* Cu3Au-type MnPt₃, (111) surface plane, 20.1 Å slab: DFT (LDA) density of states N(E) averaged over approximately E_F ± 0.2 eV 0.964 states/eV per atom, spin polarisation in the vicinity of the Fermi level 21.74 %, maximum spin magnetic moment on a single atom 3.771 μB
* L12 Ni₃Fe (Pm3̄m), (111) surface plane, 8.2 Å slab: DFT-PBE density of states N(E) averaged over approximately E_F ± 0.2 eV 0.873 states/eV per atom, maximum spin magnetic moment on a single atom 2.954 μB